Calculated properties

* monoclinic ordered Cs$_{1.5}$Na$_{0.5}$ThSe$_{3}$ [#12]: r2SCAN+rVV10 average Bader volume per Cs atom 38.4 Å3, average Bader volume per Na atom 10.4 Å3, average Bader volume per Th atom 22.4 Å3, average Bader volume per Se atom 40.5 Å3
* hexagonal LaW$_{9}$O$_{28}$ [#183]: r2SCAN+U ΔH$_{f}$ -2.27 eV/atom
* orthorhombic C$_{5}$H$_{2}$Cl$_{2}$N$_{4}$ [#19]: r2SCAN+rVV10 ΔE$_{hull}$ 179 meV/atom, cohesive energy of the solid 5.04 eV/atom, mass per unit volume 1.84 g/cm^3
* orthorhombic Ba$_{2}$RhCu [#38]: r²SCAN volume per atom 30.1 Å³ per atom
* monoclinic Sc$_{4}$GePSe$_{2}$ [#10]: r²SCAN Sc 3d PDOS at E$_{F}$ (states/eV/Sc atom) 0.42, Ge 4s PDOS at E$_{F}$ (states/eV/Ge atom) 0.002, Ge 4p PDOS at E$_{F}$ (states/eV/Ge atom) 0.079, P 3p PDOS at E$_{F}$ (states/eV/P atom) 0.044, Se 4p PDOS at E$_{F}$ (states/eV/Se atom) 0.048
* monoclinic Zr$_{4}$Ga$_{2}$S [#12]: r²SCAN smallest gallium–gallium separation d$_{min}$ 2.50 Å, NN Zr–S separation 2.51 Å
* monoclinic Fe$_{3}$Pu(BO$_{3}$)$_{4}$ [#5]: r2SCAN+U ΔH$_{f}$ -2.44 eV/atom
* tetragonal Hf$_{5}$Fe$_{4}$Ru [#123]: r²SCAN theoretical band gap with SOC 0.00 eV
* triclinic ordered BaSe$_{1.5}$S$_{0.5}$ [#1]: HSE06 theoretical band gap E$_{g}$ 1.71 eV
* monoclinic Na$_{2}$Cr$_{2}$NpS$_{6}$ [#12]: r²SCAN Na-site V$_{zz}$ -0.57 ×10²¹ V/m², asymmetry parameter of the electric field gradient at Na 0.39, modulus of the sodium nuclear quadrupole coupling e²Qq/h 1.43 MHz, highest-frequency Na NQR line 0.733 MHz, Cr-site V$_{zz}$ -0.77 ×10²¹ V/m², asymmetry parameter of the electric field gradient at Cr 0.40
* orthorhombic Sr$_{2}$AgZn [#38]: r²SCAN ε$_{2}$^inter(3 eV) 3.9, ε$_{2}$^inter(5 eV) 2.4
* orthorhombic La$_{2}$GeP [#63]: r2SCAN+rVV10 (remark: metallic, and in good metals electrons carry most of the heat) B/G 1.77, v$_{l}$ 4.68 km s⁻¹, transverse sound velocity 2.66 km s⁻¹, v$_{m}$ 2.96 km s⁻¹, Θ$_{D}$ 292 K, lower limit of lattice thermal conductivity 0.61 W/mK
* triclinic C$_{10}$H$_{13}$NO$_{2}$S [#2]: HSE06 theoretical band gap E$_{g}$ 4.97 eV
* tetragonal TiTaCo$_{2}$ [#123]: r²SCAN Fermi-level DOS including spin-orbit effects 0.70 per eV per atom, atomisation energy per atom including spin-orbit effects 5.66 eV/atom
* CoPd5Pt6 [Immm]: r²SCAN ΔH$_{f}$ -0.06 eV/atom
* monoclinic CsAgPuCl$_{5}$ [#15]: r2SCAN+U total magnetic moment per atom 0.62 μB per atom